## SSe2Zn3 [P3m1, #156]
GW (G0W0 from PBE) results
calculated VBM–CBM gap: 2.4 eV